DFT results

RPBE predicts that the Al-substituted (112)[1-10] STGB (Mo site) of C11b MoSi2 (with 1.22 solute atoms per square nanometre) (remark: not checked against measurements) has a segregation energy at the most favorable site relative to the corresponding bulk MoSi2 site, negative if segregating of -1.42 eV.